DFT results

According to PBEsol, GeSi₃C₆ [Cm] has a density of states within about 0.2 eV of the Fermi level of 0.167 states/eV per atom, a shear modulus (Hill average) of 160.0 GPa, a Young's modulus (Hill average) of 382.9 GPa, a Poisson's ratio (Hill average) of 0.197, a longitudinal speed of sound in a polycrystal of 10.39 km/s and a transverse speed of sound in a polycrystal of 6.386 km/s.
According to SOGGA, Nb₄B₂SnTe [P6̄m2] has a density of states within about 0.2 eV of the Fermi level of 0.418 states/eV per atom.
According to LDA+U+SOC, SrGdZn₂Ga₂ [P3̄m1] has a density of states within about 0.2 eV of the Fermi level of 0.379 states/eV per atom, a largest spin moment on one atom of 6.878 μB and a largest orbital moment on one atom, in size of 0.006 μB.
At the N12 level, CdV₄GaC₂ [P6̄m2] shows a density of states within about 0.2 eV of the Fermi level of 0.493 states/eV per atom.